DFT results

TaInBa2O6 [Fm-3m], Sc atom occupying a Ba lattice site (Sc_Ba), 1 in 8 by WC -> net spin moment of the cell 0.999 μB, largest spin moment on one atom 0.420 μB
Ag3Al5 [P2/m] by PBEsol -> density of states within about 0.4 eV of the Fermi level 0.303 states/eV per atom
Ga4Au2Sr3 (010) surface [C2/m], 4.5 Å film by HSE06 -> density of states within about 0.2 eV of the Fermi level 0.322 states/eV per atom
Bi2CaO4 [C2/m] by LDA (remark: doubtful: it includes the strain energy of another functional's geometry) -> energy of formation -2.05 eV per atom
Ga4As3Sb [Cm], Bi substituting for Sb (site 2 of 2), 1 in 6 by r2SCAN -> substitution energy 0.63 eV
GaIn3Se4Te4 [P1] by PET-MAD-S 1.6+D3(BJ) (machine-learned potential) -> bulk modulus 31 GPa
MgCdTe2 [Cm] by r2SCAN -> hole mass (harmonic mean over directions) 0.344 m_e, shear modulus (Hill average) 13.89 GPa, Young's modulus (Hill average) 37.27 GPa, Poisson's ratio (Hill average) 0.342, longitudinal speed of sound in a polycrystal 3.498 km/s, transverse speed of sound in a polycrystal 1.715 km/s
RuCuBr6 [C2/m], nanosheet, 2 layers by LDA -> computed band gap 0.00 eV
MnCuCs2I6 [I4/mmm] by TM -> net moment 0.40 μB per atom
ZnCd4S3Se2 (010) surface [Cm], 4.1 Å film by BEEF-vdW -> ionization potential 6.16 eV
SnPb5Te6 [C2/m] by PBEsol -> bulk modulus 45 GPa
chalcopyrite SnZnAs2, Ti atom occupying a Sn lattice site (Ti_Sn), 1 in 8 by r2SCAN+rVV10 -> substitution energy -0.41 eV
Ru2PrP2 (100) surface [I4/mmm], 6.0 Å film by PBEsol -> mean distance to the nearest neighbour 2.432 Å, distance between the film's outermost nuclei 4.393 Å, shortest distance between two atoms 2.249 Å
MoNiO4 (110) surface [Cmcm], 9.4 Å film by r2SCAN -> net moment 0.33 μB per atom
AgCuY2Se4 [Pm] by PBEsol -> bulk modulus 57 GPa
InGa2AlP4 [P3m1], (11-20) surface, 9.8 Å film by PBEsol+D3(BJ) -> electron affinity 3.97 eV
CuCo3Nb2 [R-3m], neutral Cu vacancy (V_Cu), 24-atom cell, from the pure elements by SevenNet-l3i5 (machine-learned potential) -> defect formation energy 1.08 eV
AlTi4N3 [P6_3/mmc], Cr atom occupying an Al lattice site (Cr_Al), 25% Cr by vdW-DF-cx -> net spin moment of the cell 3.015 μB, largest spin moment on one atom 2.760 μB
AgKC2 (110) surface [P4/mmm], 12.0 Å film by r2SCAN+rVV10 -> ionization potential 5.28 eV
GaLa5Te8 [I-4], Y atom occupying a La lattice site (Y_La) (site 2 of 2), 1 in 10 by r2SCAN+SOC (remark: doubtful: it includes the strain energy of another functional's geometry) -> substitution energy 0.76 eV
CoTa4P [P4/mcc], As atom occupying a P lattice site (As_P), 1 in 4 by r2SCAN -> substitution energy 1.05 eV
Au2Ag7Ga2 [C2/m], (110) surface, 4.6 Å film by HSE06 -> density of states within about 0.2 eV of the Fermi level 0.269 states/eV per atom
Cu2LiKCl4 (001) surface [I222], 12.0 Å film by HSE06 -> mean distance to the nearest neighbour 2.324 Å, distance between the film's outermost nuclei 11.02 Å, shortest distance between two atoms 2.134 Å
SnCuPt4 [C2/m] by PBEsol -> elastic Debye temperature 224.5 K
SrAu3Ag2 [P6/mmm], neutral Sr vacancy, 36-atom cell, from the pure elements by SOGGA (remark: doubtful) -> defect formation energy 2.80 eV
wurtz-stannite ZnCu2SiS4, O atom occupying a S lattice site (O_S) (site 2 of 3), 1 in 16 by BEEF-vdW -> computed widest gap near the Fermi level 1.432 eV, computed gap between filled and empty levels 1.432 eV [experimental value: undoped ZnCu2SiS4 (wurtz-stannite, Pmn21): band gap = 3.1 eV (indirect, E parallel to c, extrapolated to 0 K)]
VMo3Te2Se6 [Pm] by r2SCAN (remark: doubtful: it includes the strain energy of another functional's geometry) -> energy of formation -0.61 eV per atom
Ga4SiO8 [C2/m], (001) surface, 7.5 Å film by HISS -> computed band gap 3.71 eV
Ni4PdSc [F-43m], neutral Ni on the Pd site (Ni_Pd), 24-atom cell, from the pure elements by LDA (remark: doubtful: it includes the strain energy of another functional's geometry) -> defect formation energy 0.97 eV
GeSe2 [P3_121] by r2SCAN -> volume 27.4 Å³ per atom
Sn3Nb4 [I4/mmm] by r2SCAN -> density of states within about 0.4 eV of the Fermi level 0.546 states/eV per atom
Hg3MgTe4 (11-20) surface [R3m], 9.2 Å film by PET-OMAD-S (machine-learned potential) -> surface energy 0.20 J/m²